1. YAg2Te3 (space group C2/m): r2SCAN+rVV10 DOS(E_F) 0.44 per eV per atom
2. BaRuSi (space group P4/nmm): DFT-r2SCAN DOS(E_F) 0.49 per eV per atom